{"compound": "Ga-Zn-O in the amorphous phase (Ga:Zn at. ratio 1:2)", "system": "O atom (neighbours Ga at 1.87 Å (which has 4 O), Ga at 1.91 Å (4 O), Zn at 2.00 Å (4 O), Zn at 2.38 Å (5 O)), quenched structure 2, no defects, broadening of 1 eV, energy axis shifted so the ZnO peak matches experiment", "method": "LAK with a full core hole on r²SCAN geometries", "remark": "such values missed their lab check; a learned potential made the glass", "X-ray absorption onset E_onset at the O K edge (0.25 Mb criterion) [eV]": 532.70, "O K-edge absorption centroid position in the 528–548 eV window [eV]": 538.59, "X-ray absorption peak energy E_p (O K edge, 1st of 2 peaks) [eV]": 534.8, "O K-edge photoabsorption peak location (no. 2 of 2) [eV]": 536.8}
{"compound": "Ga dangling bond (backed by three N) with added NH2 near the interface of Al2O3 on Al0.25Ga0.75N(0001)", "system": "0.8 Å deep in Al0.25Ga0.75N, interface 1, Ga-face (0001) Al0.25Ga0.75N/Al2O3", "method": "r²SCAN", "remark": "one site in one model; a metastable level in HSE06; the glass itself may hold the carrier; a lower structure may be missing; the passivant also bonds to other atoms; its depth differs with its charge; the same calculation in HSE06 missed its lab check", "E_t − E_v (+1/0), Al0.25Ga0.75N [eV]": 0.24}
{"compound": "near-interface Ga dangling bond (3 × N back bonds) with OH added, SiO2 on polar GaN faces", "system": "0.6 Å deep in GaN, interface 1, Ga-face (0001) GaN/SiO2", "method": "HSE", "remark": "one site in one model; one charge is only metastable; a lower structure may be missing; the passivant also bonds to other atoms; its depth differs with its charge; this method missed its lab check", "E_t − E_v (+2/0), GaN [eV]": -0.01}
{"compound": "the gas-phase reaction [In(CF3)3]2 → 2 In(CF3)3", "method": "a collision-limit estimate on PBE0-D3(BJ)", "remark": "not checked against measurements; at the collision or kT/h limit", "log10 of the upper limit to the high-pressure-limit rate constant (s⁻¹) at 300 °C": 13.1}
{"compound": "otherwise H-passivated Si(001)-(2×1) surface", "system": "band of the rock of SiH3 bonded to Si (2 modes per cell) at the reacting site after the step SiH3CH3(g) → SiH3* + CH3* (at the two atoms of one dimer (bare Si and bare Si)), supercell cross-section 2.4 nm²", "method": "GGA-PBEsol", "remark": "not checked against measurements; the product may have lower forms; rough, from few k-points", "total in-plane IR intensity per cell (both components added) [km/mol]": 16}
{"compound": "non-crystalline MgSiO3", "system": "one N2 molecule, at rest in the lowest-energy site of one cell, centered 2.5 Å from the nearest atom of the pristine glass, shortest contact N–Mg 2.44 Å", "method": "r²SCAN+rVV10", "remark": "a learned potential made the glass; bonds of the glass change", "QTAIM charge of the molecule [e]": -0.07, "guest molecule bond length [Å]": 1.112, "largest shift in position of a host atom [Å]": 0.50, "glass deformation energy E_def [eV]": 0.15}
{"compound": "gas-phase proton-transfer reaction RhCl3 + CH3SH → Rh(CH3S)Cl2 + HCl", "method": "r²SCAN-D4//ωB97X-D3(BJ)", "remark": "the same calculation in ωB97M-V missed its lab check on activation energies; a ground state's spin is unsure", "activation enthalpy at 298 K relative to the separated reactants on the triplet surface [kJ/mol]": -93.1}
{"compound": "TiN(100) (clean surface)", "system": "C atom (in C2H5Zn; bonded to 2 H, C and Zn) of the adsorbed product of the step ZnEt2 → ZnEt* + Et*, 0.86 nm⁻² coverage", "method": "r²SCAN+rVV10", "remark": "the product may have lower forms", "d(C–H) [Å]": 1.10, "d(C–C) [Å]": 1.53, "d(C–Zn) [Å]": 2.02, "height above the topmost non-hydrogen atom of the adsorbate-free surface [Å]": 2.7}
{"compound": "wurtzite GaN", "space_group": "P63mc", "system": "Ca on Ga's site next to S on N's site, charge 0, C3v symmetry", "method": "PBEsol at r²SCAN's lattice", "mean separation of the defect's sulfur atom from 3 neighbouring gallium atoms [Å]": 2.227}
{"compound": "MgO", "space_group": "Fm-3m", "system": "Sb on Mg's site, charge -1, no free-carrier scattering, 1e20 defects/cm³", "method": "HSE06 (partly with r²SCAN force constants) + T-matrix and Boltzmann transport", "remark": "the same calculation in r2SCAN missed its lab check on dopants that give free carriers; the defect's scattering is probably a little low", "average defect scattering rate of 2 THz phonons from the force-constant difference alone [ns⁻¹]": 470, "average defect scattering rate of 3 THz phonons from the force-constant difference alone [ns⁻¹]": 500, "average defect scattering rate of 4 THz phonons from the force-constant difference alone [ns⁻¹]": 460, "average defect scattering rate of 6 THz phonons from the force-constant difference alone [ns⁻¹]": 330, "average defect scattering rate of 8 THz phonons from the force-constant difference alone [ns⁻¹]": 260, "average defect scattering rate of 12 THz phonons from the force-constant difference alone [ns⁻¹]": 290}
{"compound": "interstitial H near the Si(001)/HfO2 interface", "system": "0.5 Å into the Si from interface 2, the lower (001) face of Si against HfO2, bonded to 1 O at charge +1, bonded to 2 Hf at charge -1", "method": "HSE", "remark": "one site in one model; one charge is only metastable; its depth differs with its charge; this method missed its lab check", "(+1/0) charge transition level above the Si VBM [eV]": 2.31, "E_CBM(Si) − ε(+1/0) [eV]": -1.19, "(+1/0) charge transition level above the VBM of amorphous HfO2 [eV]": 5.18, "E_C − E_t (+1/0, a-HfO2) [eV]": 0.38, "(0/-1) charge transition level above the Si VBM [eV]": -0.54, "E_CBM(Si) − ε(0/-1) [eV]": 1.67}
{"compound": "oxygen vacancy in amorphous Sn–Zn–O (Sn:Zn = 1:1)", "system": "mean over sites, E_F = E_CBM, vs. ½O2", "method": "DD-PBE0", "remark": "a learned potential made the glass; not checked against measurements; some of its traps are shallow in r2SCAN, and may ionise in a larger cell", "formation energy at charge 0 [eV]": 3.16}
{"compound": "ordered Hf0.5Zr0.5O2", "space_group": "Pc, monoclinic", "system": "pair made of a H interstitial and an Al-for-Hf substitution (H_i–Al_Hf), polar orthorhombic phase, Hf and Zr in alternate (001) planes, charge -1, spin 1/2, about C1 symmetry, nucleus: Zr with 7 O at 2.07 to 2.25 Å, 3.54 Å from the atom with the most spin", "method": "HSE", "remark": "hardly checked against measurements for such a metal; this charge is never the stable one; much of the isotropic part may be the PAW potential's error; the isotropic part is numerically unsure by about 3 MHz; the orbital term is left out, and may be large; the isotropic part lacks core polarization", "isotropic hyperfine parameter a for zirconium-91 [MHz]": -14.5}
{"compound": "bare Ge(100), with buckled dimers (p(2×2))", "system": "S atom (bonded to 2 C) of intact adsorbed thiophene, coverage 0.78 per nm²", "method": "r²SCAN on r²SCAN+rVV10 geometries", "remark": "less sure, as electrons probably drifted into a level that the hole pulls down", "Bader charge of S with the core hole (hole charge included) [e]": -0.01, "change in adsorbate Bader electron population from the ground state to the core-hole state (overestimates electron transfer)": 0.47}
{"compound": "(101) surface of α-cristobalite SiO2 with 4.9 Q³ silanols per nm²", "system": "reaction La-O-H* + ZnEt2 → La-O-ZnEt* + C2H6 (next cycle's ligand exchange; following O-H* + LaCp3 → O-La(C5H5)2* + CpH and then O-La(C5H5)2* + H2O → O-La(C5H5)(OH)* + CpH and then O-La(C5H5)(OH)* + H2O → O-La(OH)2* + CpH; the grafted La is bonded to two O and two OH of the surface), slab area 1.63 nm² per cell", "method": "r²SCAN+rVV10", "remark": "this method missed its lab check on barriers; a higher saddle may lie on the way; the starting surface has a lower form", "barrier height measured from the separated reactants [eV]": -0.74, "reverse energy barrier from the product state before desorption [eV]": 1.90}
{"compound": "hexagonal La2O3", "space_group": "P-3m1", "system": "Zr on La's site next to interstitial H, charge -2", "method": "r²SCAN", "Bader effective charge of an individual O atom at a distance of 3.4 Å from the defect center [e]": -1.43, "average Bader charge of 3 O atoms 3.5 Å from the defect center [e]": -1.40, "average Bader charge of 2 O atoms 4.2 Å from the defect center [e]": -1.36, "Bader effective charge of an individual O atom at a distance of 4.3 Å from the defect center [e]": -1.43, "average Bader charge of 2 La atoms 4.5 Å from the defect center [e]": 2.08, "average Bader charge of 2 La atoms 4.6 Å from the defect center [e]": 2.07}
{"compound": "NH3* dissociation to NH2* + H* on CH2CHCH2/Ir(111) with 1.9 CH2CHCH2 species/nm²", "system": "cell cross-section 1.03 nm^2", "method": "optB88-vdW//rev-vdW-DF2", "remark": "the same calculation in rev-vdW-DF2 missed its lab check on clean surfaces' barriers; any barrier to entering the layer is left out", "transition-state energy referenced to the vapor-phase reactant [eV]": 0.23}
{"compound": "gas-phase reaction Hf(vinyl)(OMe)3 → Hf(OMe)3 + vinyl", "method": "a collision-limit estimate on CCSD(T)//PBE0-D3(BJ)", "remark": "not checked against measurements", "log10 of the upper limit to the high-pressure-limit rate constant (s⁻¹) at 200 °C": -19.7, "log10 of the upper limit to the high-pressure-limit rate constant (s⁻¹) at 300 °C": -12.8, "log10 of the upper limit to the high-pressure-limit rate constant (s⁻¹) at 400 °C": -8.0}
{"compound": "surface dissociation step CH2C(CH)CH2* + * → CH2C(CH)CH* + H* on Al/Ru-terminated RuAl(110)", "method": "harmonic transition-state theory on r²SCAN+rVV10//rev-vdW-DF2", "remark": "the same calculation in rev-vdW-DF2 missed its lab check on barriers; the slab's lower magnetic state isn't used", "log10 of the forward rate constant in s⁻¹ at 200 °C": 8.3, "log10 of the forward rate constant in s⁻¹ at 300 °C": 9.1, "log10 of the forward rate constant in s⁻¹ at 400 °C": 9.7, "log10 of the backward rate constant in site⁻¹ s⁻¹ at 300 °C and unit coverages": 7.7}
{"compound": "C2H2 adsorbed on Si-terminated NiSi2(111) precovered with 7.8 O per nm²", "system": "1.15 nm² cell", "method": "rev-vdW-DF2", "remark": "the surface itself rearranges; the layer rearranges into a lower form than its reference; an adsorbed state may be short-lived; the layer has a lower arrangement that the search missed; the search may have missed a lower arrangement of the layer; may include a further rebuilding of the surface", "d_min(C–Si), adsorbate C to surface Si [Å]": 1.87, "d_min(C–Ni), adsorbate C to surface Ni [Å]": 2.16, "C–H bond length in the adsorbate [Å]": 1.10, "length of the C–C bond in the adsorbed state [Å]": 1.40}
{"compound": "reaction Mo((CH3)3CNH2)((CH3)3CN)(NH)* → Mo((CH3)3CN)(NH)* + (CH3)3CNH2* on Mo/N-terminated β-Mo2N(001)", "method": "rev-vdW-DF2", "remark": "this method missed its lab check", "E_TS − E_IS, with the adsorbed reactant as initial state [eV]": 0.58}
{"compound": "In-Zn-O in the amorphous phase (In:Zn at. ratio 1:3)", "system": "O atom (bonded to 1 In and 3 Zn; 3.18 Å from the defect) at interstitial H (charge -1; as H on metal; nearest metals Zn at 1.7 Å, In at 1.9 Å, Zn at 2.2 Å, In at 2.5 Å and Zn at 2.9 Å)", "method": "r²SCAN", "remark": "not checked against measurements; a learned potential made the glass; usually not the lowest form at this charge; without the cell's charged background, about 0.2 eV higher per unit of positive charge; with the core hole its sign may differ", "O 1s binding energy shift in the initial-state approximation, relative to the O mean in the pristine film [eV]": -0.01, "initial-state O 1s core-level shift (CLS) from the same atom's binding energy in the pristine structure [eV]": -0.05}
{"compound": "bare (110)-oriented tantalum surface", "system": "ordered monolayer of the sulfonic acid C8H18O3S (R-SO3H → RSO3* + ½ H2, R = octyl), 4.35 × 10¹⁴ molecules/cm², 1 per cell", "method": "rev-vdW-DF2", "remark": "not checked against measurements", "energy of reaction per attached molecule starting from the unfunctionalised substrate and the gas (negative if downhill) [eV]": -3.07, "ΔE_rxn per unit area (vs uncoated surface + gas, negative if exothermic) [eV/nm²]": -13.3, "Φ_bare [eV]": 4.98}
{"compound": "Hf1 O2", "space_group": "Pca2_1, orthorhombic", "system": "pair made of a Zr-for-Hf substitution and a Si-for-Hf substitution (Zr_Hf–Si_Hf), charge +1, spin 1/2, about C1 symmetry, nucleus: Zr with 7 O at 2.00 to 2.71 Å, part of the defect, 2.71 Å from the atom with the most spin", "method": "DD-PBE0 on HSE06 geometries", "remark": "the electron may be partly the host's own", "quadrupole interaction constant eQV_zz/h for zirconium-91 [MHz]": -49.9, "Voronoi atomic spin population ρ [electrons]": -0.002}